Compound  Symmetry  Case  experiment  Method  Remark  Result
Cr$_2$BiI$_3$  No. 12  -  -  r2SCAN+rVV10  -  volume per atom 31.5 Å³ per atom
PdCu$_3$SbSe$_5$  No. 4  -  -  r2SCAN+rVV10  -  volume per atom 21.3 Å³ per atom
aluminium trifluoride  No. 214  -  AlF3 (R-3c): cohesive energy 2067.5 kJ/mol (298.15 K, enthalpy of atomisation at 298 K); AlF3 (trigonal, R-3c): density 3.1 g/cm³  DFT-r2SCAN  -  theoretical density 2.25 g/cm3; energy above the convex hull of competing phases 138 meV/atom; cohesive energy of the solid 5.29 eV atom⁻¹
rock salt strontium monotelluride  No. 225  -  -  r2SCAN+rVV10  -  magnetic moment per atom 0.00 μB/atom
Bi$_4$Te$_5$  No. 164  -  -  HSE06+D3  without spin-orbit coupling  calculated energy gap 0.06 eV
Mn$_3$SiB  No. 187  -  -  DFT-r2SCAN  -  elastic shear modulus 76 GPa; Young's modulus 194 GPa
BaIrTe3  P63/mmc  -  -  DFT-r2SCAN  -  theoretical density 7.31 g/cm3; energy above the convex hull of competing phases 294 meV/atom; cohesive energy of the solid 3.96 eV atom⁻¹; DOS at the Fermi level 0.90 per eV per atom
InAuMgSe$_2$  No. 11  -  -  r2SCAN+rVV10  -  calculated energy gap 0.00 eV
Fe$_3$Mg$_2$BiO$_9$  No. 182  -  -  r2SCAN+U  the magnetic order is undecided  magnetic moment per atom 0.00 μB/atom
CoMgCuO$_3$  No. 156  -  -  r2SCAN+U  -  E$_f$ -1.58 eV atom⁻¹
Os$_4$Sb  No. 11  without spin polarization  -  DFT-r2SCAN  -  calculated energy gap 0.00 eV
Au$_2$Cu$_2$Mn$_4$N  No. 139  (1 0 0)-oriented surface  -  DFT-r2SCAN  -  workfunction 4.09 eV